Crystal & Space group & Case & Theory & Result \\
\hline
hexagonal perovskite BaNiO3 & - & - & r²SCAN+U & formation energy per atom -1.88 eV atom⁻¹ \\
Y2SbAs & Fd-3m & - & r²SCAN+rVV10 & magnetic moment 0.00 μB/atom \\
full-Heusler LuPd2Sn & - & - & DFT-PBE & rigidity modulus 28.4 GPa; tensile modulus 79 GPa \\
VW4Re4 & #139 & - & DFT (r2SCAN) & formation energy per atom -0.05 eV atom⁻¹ \\
KNa2Hg3Sb3 & #189 & - & HSEsol & formation energy per atom -0.30 eV atom⁻¹ \\
MgRh2Be4 & I4/mmm & - & DFT-PBE & atomic volume 11.4 Å³ per atom \\
Pd6SnBi2 & I4mm & - & DFT (r2SCAN) & atomic volume 19.3 Å³ per atom \\
Pd2ClF3 & #2 & - & DFT (r2SCAN) & maximum magnetic moment on an individual atom 1.30 μB; saturation magnetic polarisation Js 0.00 T; energy by which FM order is favored over the best competing order -115 meV per magnetic atom \\
CaFeO2Br & #63 & - & r²SCAN+rVV10 & computed minimum vertical gap between the valence and conduction bands 1.17 eV \\
KY2CuS4 & #63 & gap: HSE06, wavelength: 589, thickness: 500 & PBE with spin-orbit coupling, by independent particles and with the shift to HSE06's gap & electronic part of the relative permittivity at the IPA level with spin-orbit effects 5.99 \\
TlOBr & #166 & - & vdW-DF3-opt2 & formation energy per atom -0.62 eV atom⁻¹ \\
CaLa2As2I2 & R-3m & - & DFT-PBE & formation energy per atom -1.51 eV atom⁻¹ \\
Ti3InB4 & #187 & - & DFT-PBE & computed electronic band gap 0.00 eV \\
NaSiAsO5 & #1 & - & DFT (r2SCAN) & magnetic moment 0.00 μB/atom \\
Sr4Co2Fe2O11 & #25 & - & DFT (r2SCAN) & magnetic moment 0.00 μB/atom \\
KAlH4 & #15 & - & hybrid DFT (HSE06) & computed electronic band gap 5.56 eV \\